We ran HSE on orthorhombic AgSbSe [Pnma, No. 62] (under uniaxial strain of +1.6% in the [001] direction) and found that its longest center-to-vertex distance in the Sb coordination polyhedron is 2.887 Å.
We ran r²SCAN on monoclinic Al₇P₆Sb [Cm, No. 8] (pressurized to 1 GPa) and found that its longest center-to-vertex distance in the Sb coordination polyhedron is 2.613 Å and its ΔV/V is -1.151 %.
We ran r²SCAN on orthorhombic Au₆InSb [Pmm2, No. 25] and found that its longest center-to-vertex distance in the Sb coordination polyhedron is 3.069 Å.
When orthorhombic Cu₆BiSbSe₈ [Amm2, No. 38] ((001) plane strained biaxially by +1.2%) is calculated with r²SCAN, the longest center-to-vertex distance in the Sb coordination polyhedron is 2.697 Å and the out-of-plane strain normal to (001) is -1.799 %.
When Sc4P2SbAsO16 [Immm] (+1.2% uniaxial strain along [010]) is calculated with r²SCAN, the longest center-to-vertex distance in the Sb coordination polyhedron is 2.049 Å and the mean strain normal to the load axis is -0.091 %.
When monoclinic In₃Al₂PSb₄ [C2, No. 5] ((001) plane strained biaxially by -1.5%) is calculated with HSE, the longest center-to-vertex distance in the Sb coordination polyhedron is 2.810 Å and the out-of-plane strain normal to (001) is 1.236 %.
When triclinic NaSbV₄O₁₂ [P1̄, No. 2] is calculated with GGA-PBEsol, the longest center-to-vertex distance in the Sb coordination polyhedron is 2.263 Å.
We ran r²SCAN+rVV10 on triclinic SbPbF₇ [P1̄, No. 2] (pressurized to 4 GPa) and found that its longest center-to-vertex distance in the Sb coordination polyhedron is 1.899 Å and its ΔV/V is -7.339 %.